Computed values

Q: What does r²SCAN give for GeSiO4 [#4] (at 4 GPa)?
A: The effective mass of electrons is 0.50 m_0.